Calculated properties

Calculations on Si migration along O-Si⁴⁺-O at the Si(001)/SiO2 interface (model A, around site 31, Si-O-Si angles 161° and 148°) with HSE06 (CP2K, on relaxed structures) yield a defect formation energy relative to the atom in c-Si of 4.59 eV and a hop reaction energy (E_FS − E_IS) of -0.951 eV.

With PET-MAD (a learned potential), we obtain for the Si(0)-Si(III)-O hop of N at a rough interface between (001)-oriented silicon and SiO2 (entry 19, 2.35 Å Si-Si bond, 140° Si-O-Si angle) a defect formation energy relative to the atom in c-Si of -1.69 eV and an activation energy for migration of 4.31 eV.

Calculations on a single As hop via Si⁰-Si²⁺-O (Si(001)/SiO2 interface, model A, entry no. 32, r(Si-Si) = 2.36 Å, θ(Si-O-Si) = 142°, strain ε = -1.2%) with hybrid DFT (HSE06) yield a defect formation energy relative to the atom in c-Si of 2.67 eV, a hop reaction energy (E_FS − E_IS) of 0.288 eV and an activation energy for migration of 0.664 eV.

With PET-MAD (a learned potential), we obtain for the O–Si⁴⁺–O hop of C around site 1 (∠Si–O–Si = 119° and 138°) in model A of a-SiO2 a defect formation energy relative to the atom in c-Si of 3.88 eV and a hop reaction energy (E_FS − E_IS) of 0.813 eV.

With PET-MAD (a learned potential), we obtain for germanium diffusion via O–Si⁴⁺–O around site 28 in SiO2/Si(110) interface model D (∠Si–O–Si = 158° and 135°) a defect formation energy relative to the atom in c-Si of 4.66 eV and a hop reaction energy (E_FS − E_IS) of -0.674 eV.

With PET-MAD (a learned potential), we obtain for O hopping along Si²⁺-BH(for O)-Ge(for Si³⁺) at a Si(110)/SiO2 interface, model D (across 31: Si-O-Si 163°) a defect formation energy relative to the atom in c-Si of -1.78 eV and a hop reaction energy (E_FS − E_IS) of 0.570 eV.